Computed values

| formula | space group | method | intensity reflection coefficient at 450 nm [%] | intensity reflection coefficient at 550 nm [%] | intensity reflection coefficient at 633 nm [%] | intensity reflection coefficient at 650 nm [%] |
|---|---|---|---|---|---|---|
| cubic Mn3GeC | #221 | r²SCAN | 48 | 52 | 50 | 49 |
| monoclinic Ga2Eu3P4 | #15 | r²SCAN | 36 | 33 | 30 | 29 |
| orthorhombic RuY4Te3 | #65 | r²SCAN+rVV10 | 31 | 42 | 37 | 36 |
| tetragonal Pt4NbY2Ge3 | #115 | r²SCAN | 49 | 47 | 43 | 43 |
| rhombohedral SnAg3Mg4 | #166 | r²SCAN | 79 | 79 | 77 | 77 |
| cubic Rh3MgSr4O12 | #229 | r²SCAN | 23 | 33 | 31 | 33 |
| orthorhombic CuNiMg4La2 | #38 | r²SCAN | 60 | 65 | 65 | 65 |
| TiNbPdCu | P4mm | r²SCAN | 56 | 58 | 60 | 61 |
| tetragonal Al3Zr2 | #83 | r²SCAN | 47 | 50 | 53 | 54 |
| Zr2Ti5Co2Pd | P4/mbm | r²SCAN | 53 | 55 | 57 | 57 |
| tetragonal Al5Pd2TiHf2 | #127 | r²SCAN | 52 | 54 | 55 | 56 |
| orthorhombic AlZnPd6 | #65 | r²SCAN | 58 | 60 | 57 | 57 |
| trigonal Rh3Ba2 | #164 | r²SCAN+rVV10 | 53 | 55 | 54 | 55 |
| monoclinic In5Rh2Y4 | #10 | r²SCAN | 46 | 56 | 63 | 64 |
| orthorhombic BiPdSr | #62 | r²SCAN+rVV10 | 40 | 36 | 29 | 29 |
| ZrTa2Ga4 | I4/mmm | r²SCAN | 51 | 46 | 53 | 54 |